Cd substituting for Ga (site 1 of 3) in Sr2Pd3AuGa4 [P-4m2] (1 in 16) was studied in PBEsol, where its substitution energy E_sub equals 0.55 eV. Germanium substituting for arsenic (site 2 of 3) in tetragonal lanthanum manganese cobalt arsenide La2MnCo3As4 [#115] (1 in 16) was studied in r2SCAN (remark: not the ground state; doubtful: the cells may differ in a second way, such as a distortion that only some of them made, so their differences needn't come from the stated change), where its substitution energy E_sub equals 0.31 eV. Bismuth substituting for hafnium in tetragonal hafnium germanide Hf2Ge [#140] (1 in 16) was studied in MACE-MPA-0 (machine-learned potential), where its substitution energy E_sub equals 2.30 eV. Gallium substituting for germanium in monoclinic Ag2 Ge1 Hg1 S1 Se3 [#8] (1 in 4) was studied in r²SCAN+rVV10+SOC (remark: doubtful: it includes the strain energy of another functional's geometry), where its substitution energy E_sub equals -0.53 eV. Within HSE06, iridium substituting for tungsten in monoclinic WB (tungsten monoboride) [#15] (1 in 14) is found to have a substitution energy E_sub of 1.29 eV. Within MS-PBEl, Er substituting for In (site 2 of 2) in In2Al4N5As [P3m1] (1 in 8) (remark: doubtful: it includes the strain energy of another functional's geometry) is found to have a substitution energy E_sub of -3.17 eV. Arsenic substituting for iridium in A15 Nb3Ir (1 in 8) was studied in LDA (remark: doubtful: it includes the strain energy of another functional's geometry), where its substitution energy E_sub equals 0.29 eV. Tantalum substituting for molybdenum (site 3 of 3) in monoclinic niobium molybdenum germanide Nb6Mo5Ge [#12] (1 in 10) was studied in HSE06, where its substitution energy E_sub equals 0.33 eV. Within HSE06, Ga substituting for Cu in Sr2CuO3 [Immm] (1 in 5) (remark: doubtful: it includes the strain energy of another functional's geometry) is found to have a substitution energy E_sub of -1.62 eV. Silver substituting for calcium in orthorhombic Ca2SiS4 (calcium thiosilicate) [#70] (1 in 8) was studied in HSE06, where its substitution energy E_sub equals 5.35 eV. Within r2SCAN, silicon substituting for antimony in orthorhombic Bi1 Cu2 K4 Sb1 [#38] (1 in 4) is found to have a substitution energy E_sub of 2.08 eV. Within PBEsol, Na substituting for V (site 2 of 4) in SrV4O10 [P-1] (1 in 8) is found to have a substitution energy E_sub of 5.49 eV. Tantalum substituting for titanium (14-fold site) in tetragonal Ti-Ru compound Ti3Ru [#123] (1 in 24) was studied in r2SCAN, where its substitution energy E_sub equals -0.05 eV. S substituting for N in Hf3Zn3N [Fd-3m] (1 in 4) was studied in PBEsol, where its substitution energy E_sub equals 1.54 eV. Palladium substituting for aluminum in chalcopyrite silver aluminum sulfide (1 in 8) was studied in r²SCAN+D3(BJ)-ATM, where its substitution energy E_sub equals 4.30 eV. Within PBEsol, indium substituting for gallium in tetragonal Ca-Zn-Ga compound CaZn3Ga [#107] (1 in 5) is found to have a substitution energy E_sub of 0.41 eV. Zn substituting for Sn (next to 3 Cu and 3 Ni) in Ni2AuCuSn4 [P-3m1] (1 in 16) was studied in r2SCAN, where its substitution energy E_sub equals 0.62 eV. Vanadium substituting for niobium in cubic potassium niobium tin oxide K2NbSnO6 [#225] (1 in 4) was studied in HSE06 (remark: doubtful: it includes the strain energy of another functional's geometry), where its substitution energy E_sub equals 1.78 eV. Within mBEEF, Ga substituting for Ge in Ba4GeP [Fddd] (1 in 4) (remark: doubtful: it includes the strain energy of another functional's geometry) is found to have a substitution energy E_sub of 0.95 eV. Mo substituting for Ge in stannite Cu2CdGeSe4 [I-42m] (1 in 5) was studied in r2SCAN, where its substitution energy E_sub equals 0.60 eV. C substituting for N (site 1 of 2) in Ga5AlN2As4 [Cm] (1 in 6) was studied in MACE-MPA-0 (machine-learned potential), where its substitution energy E_sub equals 1.62 eV. In substituting for Mg in MgZrPtPd [F-43m] (1 in 8) was studied in r²SCAN+SOC, where its substitution energy E_sub equals 0.15 eV. Within r2SCAN, zirconium substituting for titanium (site 1 of 2) in rhombohedral strontium titanium oxide SrTi4O8 [#166] (1 in 8) is found to have a substitution energy E_sub of -0.23 eV. Silicon substituting for indium (14-fold site) in rhombohedral Ca-Mg-In compound Ca4MgIn3 [#166] (1 in 12) was studied in PBEsol, where its substitution energy E_sub equals 0.37 eV. Pt substituting for Pd (next to 3 Ca and 6 In) in CaPdIn [P31m] (1 in 9) was studied in PET-MAD-S 1.6 (machine-learned potential), where its substitution energy E_sub equals -0.46 eV. Molybdenum substituting for vanadium in hexagonal vanadium tungsten boride V2WB6 [#191] (1 in 6) was studied in PBEsol, where its substitution energy E_sub equals 1.47 eV. Within PBEsol, iron substituting for iridium (next to 10 Ir and 2 Mn) in tetragonal Mn-Ir compound MnIr8 [#139] (1 in 24) is found to have a substitution energy E_sub of 0.16 eV. Within PBEsol, Lu substituting for Y in CaY2Al9 [R-3m] (1 in 8) is found to have a substitution energy E_sub of 0.21 eV. Platinum substituting for silver (13-fold site) in rhombohedral Ba-Mg-Ag-Zn compound BaMg2Ag4Zn [#166] (1 in 16) was studied in HSE06, where its substitution energy E_sub equals -1.30 eV. Within MACE-MPA-0 (machine-learned potential), sodium substituting for potassium in tetragonal perovskite potassium niobate (1 in 8) is found to have a substitution energy E_sub of 0.17 eV. Cadmium substituting for silver in tetragonal lithium silver aluminum selenide LiAgAl2Se4 [#121] (1 in 5) was studied in vdW-DF2, where its substitution energy E_sub equals 0.54 eV. Within r²SCAN+rVV10, nitrogen substituting for oxygen (site 1 of 7) in monoclinic thorium tantalum oxide ThTa2O7 [#12] (1 in 28) (remark: doubtful: it includes the strain energy of another functional's geometry) is found to have a substitution energy E_sub of 5.19 eV.